Calculated properties

MACE-MPA-0 (machine-learned potential) gives Y₃Ir₂Au (space group #123) a modulus of rigidity (Hill average) of 35.71 GPa, a Hill-averaged Young's modulus of 96.48 GPa, an elastic constant C11 of 145.3 GPa, an elastic constant C12 of 92.39 GPa, an elastic constant C13 of 88.00 GPa and an elastic constant C33 of 143.1 GPa.
PET-OMat-S (machine-learned potential) gives AuIrS₂ (space group #166) a modulus of rigidity (Hill average) of 35.31 GPa, a Hill-averaged Young's modulus of 95.97 GPa, an elastic constant C11 of 155.2 GPa, an elastic constant C12 of 63.11 GPa, an elastic constant C13 of 88.40 GPa and an elastic constant C33 of 286.0 GPa.
PET-OMat-S (machine-learned potential) predicts that Cd₂InSbO₆ (space group #146) has a modulus of rigidity (Hill average) of 61.02 GPa, a Hill-averaged Young's modulus of 159.6 GPa, an elastic constant C11 of 254.8 GPa, an elastic constant C12 of 125.1 GPa, an elastic constant C13 of 86.16 GPa and an elastic constant C33 of 175.2 GPa.
PBEsol predicts that RbLiZrF₆ (space group #149) has a modulus of rigidity (Hill average) of 11.11 GPa, a Hill-averaged Young's modulus of 28.96 GPa, an elastic constant C11 of 45.30 GPa, an elastic constant C12 of 20.48 GPa and an elastic constant C13 of 14.92 GPa.
PBEsol gives Cs5AgO2Te (space group P4/mmm) a modulus of rigidity (Hill average) of 7.74 GPa, a Hill-averaged Young's modulus of 20.55 GPa, an elastic constant C11 of 33.87 GPa, an elastic constant C12 of 9.04 GPa, an elastic constant C13 of 13.71 GPa and an elastic constant C33 of 39.70 GPa.
SevenNet-l3i5 (machine-learned potential) predicts that Y₂ScInN₄ (space group #65) has a modulus of rigidity (Hill average) of 89.10 GPa, a Hill-averaged Young's modulus of 226.2 GPa, a Poisson's ratio (Voigt–Reuss–Hill average) of 0.270, a polycrystalline P-wave velocity of 6.884 km/s, a polycrystalline transverse sound velocity of 3.866 km/s and a Debye temperature from elastic wave velocities of 535.2 K.
r2SCAN gives Sn₃As₂Se₅S (space group #1) a modulus of rigidity (Hill average) of 10.91 GPa, a Hill-averaged Young's modulus of 28.90 GPa, a maximum zone-centre vibrational frequency of the computational cell of 337.6 cm^-1, an energy of mixing ΔE_mix (reference states: Sn₃As₂S₆ and Sn₃As₂Se₆, both in space group P3̄) of 0.847 meV atom⁻¹, a Poisson's ratio (Voigt–Reuss–Hill average) of 0.325 and a polycrystalline P-wave velocity of 2.895 km/s.
PET-OMAD-S (machine-learned potential) gives TiMoN (space group #129) a modulus of rigidity (Hill average) of 137.3 GPa, a Hill-averaged Young's modulus of 349.2 GPa, an elastic constant C11 of 403.8 GPa, an elastic constant C12 of 144.3 GPa, an elastic constant C13 of 178.2 GPa and an elastic constant C33 of 507.0 GPa.